Computed values

## Hg0.25Zn0.75S0.0625Te0.9375/AlSb interface on a (110) InAs substrate
HSE06 with spin–orbit coupling results
ΔEv (Hg0.25Zn0.75S0.0625Te0.9375 relative to AlSb): -0.248 eV
calculated Eg(Hg0.25Zn0.75S0.0625Te0.9375): 1.227 eV
calculated Eg(AlSb): 1.362 eV

## PbSnO3/BiScO3 interface on a (001) PbSnO3 substrate
a dielectric-dependent hybrid with spin–orbit coupling results
ΔEv (PbSnO3 relative to BiScO3): -0.112 eV
calculated Eg(PbSnO3): 3.003 eV
calculated Eg(BiScO3): 3.450 eV

## LaAl0.25In0.75O3/YInO3 on Ba0.5Sr0.5TiO3(001)
a dielectric-dependent hybrid with spin–orbit coupling results
ΔEv (LaAl0.25In0.75O3 relative to YInO3): 0.146 eV
calculated Eg(LaAl0.25In0.75O3): 5.354 eV
calculated Eg(YInO3): 4.871 eV

## Ba0.5Ca0.5SnO3/PbTiO3 interface on a (001) Ba0.5Ca0.5SnO3 substrate
a dielectric-dependent hybrid with spin–orbit coupling results
ΔEv (Ba0.5Ca0.5SnO3 relative to PbTiO3): -1.806 eV
calculated Eg(Ba0.5Ca0.5SnO3): 4.005 eV
calculated Eg(PbTiO3): 2.296 eV

## β-(Al0.125Ga0.875)2O3/β-Ga2O3 interface on a (001) β-(Al0.125Ga0.875)2O3 substrate
a dielectric-dependent hybrid with spin–orbit coupling results
remark: this method failed a lab check: barrier for holes
ΔEv (β-(Al0.125Ga0.875)2O3 relative to β-Ga2O3): -0.013 eV

## MgS/InAlP (75% In) interface on a (110) In0.75Al0.25P substrate
HSE06 with spin–orbit coupling results
ΔEv (MgS relative to In0.75Al0.25P): -1.858 eV
calculated Eg(MgS): 4.241 eV
calculated Eg(In0.75Al0.25P): 1.958 eV

## Sr0.5Pb0.5ZrO3/BiInO3 interface on a (001) BiInO3 substrate
a dielectric-dependent hybrid with spin–orbit coupling results
ΔEv (Sr0.5Pb0.5ZrO3 relative to BiInO3): 0.096 eV
calculated Eg(Sr0.5Pb0.5ZrO3): 4.259 eV
calculated Eg(BiInO3): 3.432 eV

## β-AlIn0.25Ga0.75O3/β-Al1.5In0.5O3 on β-Ga2O3(001)
a dielectric-dependent hybrid with spin–orbit coupling results
remark: this method failed a lab check: barrier for holes
ΔEv (β-AlIn0.25Ga0.75O3 relative to β-Al1.5In0.5O3): 0.158 eV

## InPSb (31.25% Sb)/GaSb interface on a (110) GaSb substrate
HSE06 with spin–orbit coupling results
ΔEv (InP0.6875Sb0.3125 relative to GaSb): -0.481 eV
calculated Eg(GaSb): 0.593 eV

## β-(Al0.75In0.25)2O3/β-AlIn0.25Ga0.75O3 interface on a (−201) β-Al0.5Ga1.5O3 substrate
a dielectric-dependent hybrid with spin–orbit coupling results
remark: this method failed a lab check: barrier for holes
ΔEv (β-(Al0.75In0.25)2O3 relative to β-AlIn0.25Ga0.75O3): 0.048 eV

## Ba0.5Sr0.5TiO3/BiAl0.75Y0.25O3 interface on a (001) KTaO3 substrate
a dielectric-dependent hybrid with spin–orbit coupling results
ΔEv (Ba0.5Sr0.5TiO3 relative to BiAl0.75Y0.25O3): -0.366 eV
calculated Eg(Ba0.5Sr0.5TiO3): 3.223 eV
calculated Eg(BiAl0.75Y0.25O3): 3.498 eV

## MgZnO (37.5% Mg)/ZnO interface on a (10−10) ZnO substrate
HSE06 with spin–orbit coupling results
remark: this method failed a lab check: barrier for holes
ΔEv (Mg0.375Zn0.625O relative to ZnO): -0.368 eV